First-principles data

DFT (r2SCAN) run on Sc5RhAg4 (P4/mmm) finished: real permittivity ε′ at 633 nm = -2.6, imaginary permittivity ε″ at 633 nm = 6.8
DFT (r2SCAN) run on Sr4YMg5 (P4/mmm) finished: bulk elastic modulus = 24 GPa
DFT (r2SCAN) run on CaZnIn3 (I4mm) finished: average Bader charge of Ca = 1.41 e, average Bader charge of Zn = -0.43 e, average Bader charge of In = -0.33 e
DFT (r2SCAN) run on Na3Cr2PuS6 (C2/m) finished: effective valence band density of states (300 K) = 1.4e+20 per cm³, separation of the two highest valence bands in the VBM spin channel = 0.21 eV, energy separation between the spin-up and spin-down valence-band maxima = 1.56 eV
DFT (r2SCAN) run on CoRh6Zn (C2/m) finished: cell volume per atom = 13.4 A^3/atom
r2SCAN+rVV10 run on C7H19Cl2N3OPtS (Cc) finished: electron density-of-states effective mass = 8.7 mₑ, effective conduction band density of states (300 K) = 6.5e+20 per cm³, ΔE to next CB = 0.00 eV, effective hole mass = 36 mₑ, hole density-of-states effective mass = 15 mₑ, effective valence band density of states (300 K) = 1.5e+21 per cm³
DFT (r2SCAN) run on Y2Co3P4 (P-4m2) finished: yttrium 4d density of states at the Fermi energy per eV per yttrium atom = 0.32, cobalt 3d density of states at the Fermi energy per eV per cobalt atom = 0.55, phosphorus 3p density of states at the Fermi energy per eV per phosphorus atom = 0.17
DFT (r2SCAN) run on Ca8In2Bi (Immm) finished: calculated bandgap = 0.00 eV
DFT (r2SCAN) run on RuRhSi2 (Cm) finished: ruthenium 4d density of states at the Fermi energy per eV per ruthenium atom = 0.40, rhodium 4d density of states at the Fermi energy per eV per rhodium atom = 0.40, silicon 3p density of states at the Fermi energy per eV per silicon atom = 0.12
DFT (r2SCAN) run on Sc3Mg2Zn2 (C2/m) finished: Sc 3d electron count per atom (filled states) = 2.2, scandium 3d band centre (filled states only, Fermi level at zero) = -1.11 eV, Zn 3d electron count per atom (filled states) = 9.9, zinc 3d band centre (filled states only, Fermi level at zero) = -7.24 eV
r2SCAN+rVV10 run on PaHSeCl (R3m) finished: selenium 4p band centre (filled states only, Fermi level at zero) = -3.12 eV, Cl 3p electron count per atom (filled states) = 5.2, chlorine 3p band centre (filled states only, Fermi level at zero) = -5.81 eV
DFT (r2SCAN) run on K2NbF7 (P21/c) finished: bulk elastic modulus = 28 GPa
r2SCAN+rVV10 run on La6Bi3Te2Se (C2/m) (remark: metallic, and in good metals electrons carry most of the heat) finished: bulk-to-shear modulus ratio = 1.85, longitudinal acoustic velocity = 3.72 km/s, transverse sound velocity = 2.08 km/s, average speed of sound = 2.32 km/s, ΘD = 213 K, theoretical minimum κL = 0.42 W/mK
r2SCAN+rVV10 run on Rb2MnNp2Te6 (C2/m), Mössbauer hyperfine parameters of 237Np finished: δ(Np) relative to NpAl2 = 10 mm/s
hybrid DFT (HSE06) run on K2NaV3F12 (R-3) finished: calculated direct band gap = 3.23 eV
DFT (r2SCAN) run on Nb5Rh4Ir (P4/mmm) finished: plasma frequency = 7.02 eV, root-mean-square Fermi velocity = 6.16 ×10⁵ m/s, resistivity–mean free path product (ρλ) = 6.46 ×10⁻¹⁶ Ω m², minimum plasma energy ħω_p = 6.53 eV, maximum plasma frequency = 7.26 eV, figure of merit ρλ along the optimal transport axis = 5.91 ×10⁻¹⁶ Ω m²
r2SCAN+U run on Mn3Ti(PO4)4 (Pm) finished: distance to the convex hull = 28 meV per atom, theoretical density = 3.46 g/cm^3
DFT (r2SCAN) run on BiZnO3 (P-1) finished: C11 = 207 GPa, C12 = 94.7 GPa, C13 = 63.9 GPa, C22 = 204 GPa, C23 = 87.6 GPa, C33 = 121 GPa
DFT (r2SCAN) run on La4AgGa12 (Im-3m) finished: C11 = 119 GPa, C12 = 46.4 GPa, C44 = 53.2 GPa
r2SCAN+U run on Cs2NiSF6 (I4/mmm) finished: magnetization M = 0.00 μB per atom
r2SCAN+rVV10 shifted to the HSE06 gap run on C10H7F2N3O (P-1) finished: index of refraction at 52° to the a-axis for a wavelength of 589 nm = 1.60, principal index of refraction at λ = 589 nm with vibration direction 30° from c = 1.76, refractive index at 589 nm for light polarized at 31° to b = 2.00
DFT (r2SCAN) run on AgRhNpO6 (P-31c) finished: closest Rh–O contact distance = 1.99 Å, closest Np–O contact distance = 2.06 Å, closest Ag–O contact distance = 2.27 Å
DFT (r2SCAN) run on Cu3Au4Al (I4/mmm) finished: plasma frequency = 8.12 eV, root-mean-square Fermi velocity = 11.6 ×10⁵ m/s, resistivity–mean free path product (ρλ) = 8.87 ×10⁻¹⁶ Ω m², minimum plasma energy ħω_p = 8.12 eV, maximum plasma frequency = 8.14 eV, figure of merit ρλ along the optimal transport axis = 8.63 ×10⁻¹⁶ Ω m²
hybrid DFT (HSE06) run on C16H10BrNO3 (P-1) finished: calculated direct band gap = 2.84 eV, calculated energy gap including spin-orbit interaction = 2.71 eV
DFT (r2SCAN) run on Rb3AgMo2O8 (P-3m1) finished: electron density-of-states effective mass = 13 mₑ, effective conduction band density of states (300 K) = 1.2e+21 per cm³, ΔE to next CB = 0.00 eV, effective hole mass = 24 mₑ, hole density-of-states effective mass = 19 mₑ, effective valence band density of states (300 K) = 2.1e+21 per cm³
DFT (r2SCAN) run on SrCuAgSn2 (I-4m2) finished: average Bader charge of Sr = 1.41 e, average Bader charge of Cu = -0.24 e, average Bader charge of Ag = -0.47 e, average Bader charge of Sn = -0.35 e
r2SCAN+rVV10 run on I-Cu2MoS4 (I-42m) finished: shear elastic modulus = 21.9 GPa, Young's modulus (Y) = 53.7 GPa, lateral contraction ratio ν = 0.23, theoretical density = 4.02 g/cm^3, B = 25.3 GPa, universal anisotropy = 2.9
r2SCAN+rVV10 run on Ba2ZnBi5 (I4mm) finished: average Bader charge of Ba = 1.23 e, average Bader charge of Zn = 0.00 e, average Bader charge of Bi = -0.49 e
DFT (r2SCAN) run on Mg2Au5Ga (Pbam) finished: reflectance at a wavelength of 450 nm = 75 %, reflectance at a wavelength of 550 nm = 78 %, reflectance at a wavelength of 633 nm = 78 %, reflectance at a wavelength of 650 nm = 79 %
DFT (r2SCAN) run on BaPtIn (C2/m) finished: Ba 5p electron count per atom (filled states) = 6.0, barium 5p band centre (filled states only, Fermi level at zero) = -13.79 eV, Pt 5d electron count per atom (filled states) = 9.2, platinum 5d band centre (filled states only, Fermi level at zero) = -2.91 eV, In 5s electron count per atom (filled states) = 1.5, indium 5s band centre (filled states only, Fermi level at zero) = -5.36 eV
DFT (r2SCAN) run on CaRh2Bi2 (P21/m) finished: width of the photon-energy range with hyperbolic dispersion = 0.00 eV, avg. Im ε_inter for λ from 800 to 2500 nm = 37
DFT (r2SCAN) run on La3Ag2Au4 (C2/m) finished: N(EF) = 0.76 per eV per atom